Calculated properties

## TlGaTe2 (thallium gallium ditelluride) (space group I4/mcm)
r2SCAN, corrected for spin-orbit coupling results
enthalpy of formation: -0.42 eV/atom